GaAlNAs (Pmm2)
functional: PET-OMAD-S (machine-learned potential)
formation energy: -0.39 eV/atom

BaCaPI (Pmm2)
functional: PBE
formation energy: -1.26 eV/atom

W2MoO9 (P-3m1)
functional: PBEsol
formation energy: -2.11 eV/atom

GeSSe (P3m1)
functional: optB88-vdW
formation energy: -0.20 eV/atom

GaPbTe (R-3m)
functional: LDA
formation energy: 0.01 eV/atom

InBP2 (P3m1)
functional: r²SCAN
formation energy: 0.08 eV/atom

ordered SnSSe0.5Te0.5, ultrathin sheet
functional: RPBE
remark: doubtful: it includes the strain energy of another functional's geometry
formation energy: -0.23 eV/atom

PbHgSe2 (P3m1)
functional: LDA
formation energy: -0.19 eV/atom

ordered Sc0.4Ga0.4Al0.2N (I4mm)
functional: PET-OMat-S (machine-learned potential)
formation energy: -1.00 eV/atom

Sn2Si4C3Ge3 (P3m1)
functional: r²SCAN
remark: doubtful: it includes the strain energy of another functional's geometry
formation energy: 0.23 eV/atom

orthorhombic CsPbBr3
functional: LDA
remark: doubtful: it includes the strain energy of another functional's geometry
formation energy: -1.54 eV/atom

SnSi5C3Ge3 (P3m1)
functional: PET-OMat-S (machine-learned potential)
formation energy: 0.17 eV/atom